{"formula": "cubic Rh", "sg": "Fm-3m", "case": "in uniaxial strain normal to (100), lateral lattice held", "xc": "r²SCAN", "remark": "run without spin, though a magnetic state lies lower at the highest stress; past the first instability in r2SCAN", "relative change in volume ΔV/V_0 under 12% tensile strain [%]": 12.0, "relative change in volume ΔV/V_0 under 15% tensile strain [%]": 15.0, "relative change in volume ΔV/V_0 under 18% tensile strain [%]": 18.0, "relative change in volume ΔV/V_0 under 21% tensile strain [%]": 21.0, "relative change in volume ΔV/V_0 under 24% tensile strain [%]": 24.0, "relative change in volume ΔV/V_0 under 27% tensile strain [%]": 27.0}
{"formula": "V_O + 2 H near the a-Al2O3/a-InGa3Zn2O8 interface", "case": "1.2 Å into the amorphous Al2O3 from interface 1", "xc": "HISS", "remark": "one site in one model; a nearby site is lower; a lower state of another sort isn't counted; includes a wider rearrangement of the stack; a lower structure may be missing; not checked against measurements", "total energy gain from adding 2 free H atoms, charge state +2 throughout [eV]": 5.26}
{"formula": "clean Si(111)-2×2 with adatoms", "case": "reaction H2O(g) → OH* + H* (dissociative adsorption; OH goes to the Si adatom and H to the Si rest atom) at an adatom and the nearest rest atom (bare Si and bare Si), 1.54 nm² cell", "xc": "r2SCAN+rVV10", "remark": "its k-points omit Γ, so the gap may be too wide", "energy of the slab's highest occupied state with respect to vacuum prior to reaction [eV]": -5.13, "slab LUMO energy relative to vacuum before the reaction step [eV]": -4.34}
{"formula": "polar orthorhombic (Pca21) ZrO2 with Ge on 6.25% of the cation sites", "case": "(001) film at -3% biaxial strain, one quasi-random Zr30Ge2O64 cell, uniform polarization reversal with oxygen crossing the cation planes, through Pbcm", "xc": "r²SCAN", "remark": "the same calculation in r2SCAN+rVV10 missed its lab check; real films switch at far lower fields", "homogeneous-switching coercive field from the path's steepest slope, forward [MV/cm]": 11.9, "theoretical intrinsic coercivity from the steepest slope of the polarization-reversal path, backward [MV/cm]": 11.9}
{"formula": "initially bare NiSi(010), in the setting Pnma, whose b is the shortest axis, after adsorbing 0.9 Br per nm²", "case": "1.13 nm² cell", "xc": "r2SCAN+rVV10", "remark": "the starting surface has a lower form", "work function [eV]": 4.94, "modification-induced work function change, ΔΦ [eV]": 0.16}
{"formula": "rutile cell of 8 TiO2 formula units with 2 Ti replaced with Sc and 1 O atom removed", "case": "lowest arrangement found, (110) film clamped to the lattice of RuO2, space group Imm2", "xc": "r2SCAN+rVV10", "remark": "not checked against measurements; for one orientation of the dopants", "O-projected weight of the valence band edge": 0.98, "Ti contribution to the conduction band minimum": 0.87, "O contribution to the conduction band minimum": 0.09}
{"formula": "HCO/Ni(111) adsorption system", "xc": "rev-vdW-DF2", "shortest C–Ni bond length between adsorbate and surface [Å]": 1.95, "shortest O–Ni bond length between adsorbate and surface [Å]": 1.94, "length of the C–H bond in the adsorbed state [Å]": 1.11, "length of the C–O bond in the adsorbed state [Å]": 1.28}
{"formula": "amorphous gallium zinc oxide with an atomic Ga:Zn ratio of 1:1", "case": "Ga atom (bonded to 4 O at 1.78 to 1.89 Å), defect-free, quenched sample 1", "xc": "r2SCAN with semicore states", "remark": "such values missed their lab check; a learned potential made the glass", "C_Q(⁷¹Ga) [MHz]": -22.3}
{"formula": "cubic Pd", "sg": "Fm-3m", "case": "in tension along [110], other stresses relaxed", "xc": "r²SCAN", "remark": "a lower, probably false magnetic state was set aside; run without spin, though a magnetic state lies lower at the highest stress", "stored elastic energy at 8.1% elongation [meV/atom]": 17.0, "stored elastic energy at 8.8% elongation [meV/atom]": 19.0, "stored elastic energy at 9.4% elongation [meV/atom]": 21.0, "stored elastic energy at 10% elongation [meV/atom]": 23.1, "stored elastic energy at 10.6% elongation [meV/atom]": 25.1, "stored elastic energy at 11.2% elongation [meV/atom]": 27.1}
{"formula": "gaseous germylene (GeH2)", "case": "Ge atom (bonded to 2 H), isolated molecule", "xc": "r2SCAN+rVV10", "bonded Ge–H distance [Å]": 1.58}
{"formula": "single Mo adatom on the W(110) surface alloy with 25 at.% Sb in the outermost layer", "xc": "r2SCAN+rVV10", "remark": "this method missed its lab check on metal adatoms; the adatom is metastable, as it's lower once it enters or rearranges the surface; the added element's arrangement is assumed", "energy change on adsorbing an isolated atom on the surface (negative if bound) [eV]": -4.125}
{"formula": "unmodified (-111) face of monoclinic-phase HfO2", "case": "reaction Hf* + SnCl4(g) → [1 Sn in Hf's place]* + HfCl4(g) at a top Hf atom (originally bonded to 6 O), 1.31 nm² cell", "xc": "r2SCAN+rVV10", "remark": "not checked against measurements", "reaction energy for the conversion step [eV]": 1.75}
{"formula": "zinc-blende InSb", "sg": "F-43m", "case": "Y on In's site", "xc": "r2SCAN+rVV10", "nearest-neighbour Y–Sb distance, charge state 0 [Å]": 2.95, "Y dopant offset from the lattice site at q = 0 [Å]": 0.20}
{"formula": "barium-doped Hf0.5Zr0.5O2 in the polar Pca2_1 phase, Ba on 6.25% of cation sites with compensating V_O on 3.12% of O sites", "case": "(111) film at -2% biaxial strain, one quasi-random Hf15Zr15Ba2O62 cell, single domain, axis 1 the long one and 3 along the polarization as counted from fluorite", "xc": "GGA-PBEsol", "remark": "not checked against measurements", "elastic constant C44 [GPa]": 79, "elastic constant C55 [GPa]": 70, "elastic constant C66 [GPa]": 89}
{"formula": "orthorhombic AlLu2Si2", "sg": "Immm", "case": "r2SCAN structure, axes a < b < c", "xc": "LAK + Boltzmann transport with a constant mean free path", "remark": "the same calculation in r2SCAN missed its lab check; so anisotropic that a polycrystal's value can lie far from the mean", "ordinary R_H at 295 K (H ∥ a, low-field limit, negative if electron-like) [×10⁻¹⁰ m³/C]": 4.53, "ordinary Hall coefficient for B ∥ b and ω_cτ ≪ 1 at 295 K (R_H < 0 for electrons) [×10⁻¹⁰ m³/C]": 5.78, "ordinary weak-field Hall coefficient at 295 K with the field along the c axis (negative for electron-like carriers) [×10⁻¹⁰ m³/C]": 2.66, "295 K ordinary Hall coeff. (low field, avg. over directions, − for electrons, + for holes) [×10⁻¹⁰ m³/C]": 4.32}
{"formula": "InGaZnO4 in the amorphous state", "case": "Zn atom (bonded to 4 O; 3.05 Å from the defect) at an O vacancy holding one H (charge -1; as H on metal; the missing O was bonded to 2 In and 1 Zn; nearest metals In at 2.0 Å, In at 2.1 Å, Zn at 2.4 Å, Ga at 2.8 Å and Ga at 2.9 Å)", "xc": "r²SCAN", "remark": "not checked against measurements; a learned potential made the glass; metals trap two of the electrons, and in HSE06 such forms are almost never as stable as charge +1; without the cell's charged background, about 0.2 eV higher per unit of positive charge; with the core hole its sign may differ", "ΔE_B(Zn 1s, initial state) with respect to the pristine-film Zn average [eV]": 0.10, "Zn 1s binding energy shift without final-state effects, relative to the same atom in the absence of the defect [eV]": 0.07}